First-principles data

We ran DFT-HSE06 on Zn on the Ga site adjacent to Li in an interstitial position in monoclinic gallium oxide (charge +2, spin 1, on the Ga site with 4 O at a mean 1.84 Å, about Cs symmetry, nucleus: Zn with 4 O at 1.80 to 2.08 Å, 1 Ga at 2.50 Å and 1 Li at 2.50 Å, part of the defect, 2.99 Å from the atom with the most spin) (remark: the isotropic part lacks core polarization) and found that its ⁶⁷Zn isotropic hyperfine interaction A_iso is 0.15 MHz and its ⁶⁷Zn dipolar hyperfine coupling T (A∥ = a_iso + 2T) is 0.08 MHz.
We ran DFT-HSE06 on S on the O site adjacent to an O monovacancy in wurtzite zinc oxide (charge +1, spin 1/2, about Cs symmetry, nucleus: Zn with 2 O at 1.93 Å and 1 S at 2.24 Å, with the most spin) (remark: this charge is never the stable one; the isotropic part lacks core polarization) and found that its ⁶⁷Zn isotropic hyperfine interaction A_iso is 99.3 MHz and its ⁶⁷Zn dipolar hyperfine coupling T (A∥ = a_iso + 2T) is 8.23 MHz.
We ran DD-PBE0 on HSE06 geometries on W on the In site adjacent to a Zn antisite on the Ga site in IGZO (P2/m) (Ga and Zn ordered in rows, charge +1, spin 1/2, on the In site with 6 O at a mean 2.19 Å, about C1 symmetry, nucleus: Zn with 4 O at 1.96 to 2.04 Å, 3.61 Å from the atom with the most spin) (remark: the isotropic part lacks core polarization) and found that its ⁶⁷Zn isotropic hyperfine interaction A_iso is 5.16 MHz and its ⁶⁷Zn dipolar hyperfine coupling T (A∥ = a_iso + 2T) is 0.29 MHz.